bare anatase TiO2(101), Cl atom (bonded to Cl) of intact adsorbed Cl2, coverage 0.86 per nm² by r2SCAN+rVV10 → chlorine–chlorine bond length 1.99 Å, Δz above the uppermost heavy atom of the adsorbate-free surface 2.6 Å